Computed values

* amorphous SiO2 surface with an OH density of 4.1 nm⁻², tricarbonyl(1,3-cyclohexadiene)ruthenium adsorbed on a full inhibitor layer of (dimethylamino)trimethylsilane (bound by SiMe3(NMe2) + H* → SiC3H9* + C2H7N; 2.8 per nm²), 1.45 nm² surface unit cell: transition-state theory on optB88-vdW//r²SCAN+rVV10 (remark: not checked against measurements; one patch of a glass that a learned potential made; the slab has a lower form; with estimated vibrations) common logarithm of k_des in s⁻¹ for the molecularly adsorbed species leaving intact at 150 °C 10.4, common logarithm of k_des in s⁻¹ for the molecularly adsorbed species leaving intact at 250 °C 11.9, common logarithm of k_des in s⁻¹ for the molecularly adsorbed species leaving intact at 350 °C 12.9
* amorphous InGaZnO4 of low density (5.53 g/cm³), O atom (bonded to 1 In and 2 Ga; 3.13 Å from the defect) at an O vacancy (charge 0; the missing O was bonded to 3 In; nearest metals In at 1.8 Å, In at 2.3 Å, In at 2.3 Å, Ga at 3.6 Å and Zn at 3.6 Å): HSE06 on r²SCAN geometries (remark: such values missed their lab check; a learned potential made the glass) C_Q (e²qQ/h) of ¹⁷O 4.57 MHz
* bare Ru(0001) surface, band of the antisymmetric C-H stretch of CH3 bonded to N (2 modes per cell) at the reacting site before the step NMe2* + H* → HNMe2 (earlier: HNMe2 dissociates at a bond to H), 1.0 nm² supercell: DFT-PBEsol (remark: not checked against measurements) absolute IR intensity A per cell (E-field perpendicular to the surface) 0.0 km/mol
* decomposition of surface-bound SiH4 to surface-bound SiH3 and H on Mo(110) with 2.9 coadsorbed (CH3)3CN per nm², 1.75 nm² surface supercell: RPBE//rev-vdW-DF2 Ea,app (from the gas-phase reactant) -0.93 eV
* bare (-111) surface of monoclinic HfO2, N atom (in C2H6N; bonded to 2 C, and to 2 Hf of the surface) of the adsorbed product of the step SiMe3(NMe2) → SiMe3* + NMe2*, surface concentration Γ = 0.76 nm⁻²: r²SCAN ΔSCF on r²SCAN+rVV10 geometries (remark: its lab check passed, but had no case like this; the product may have lower forms) N 1s BE (vs. E_vac of the adsorbate-free surface, one-point calibration to experiment) 402.87 eV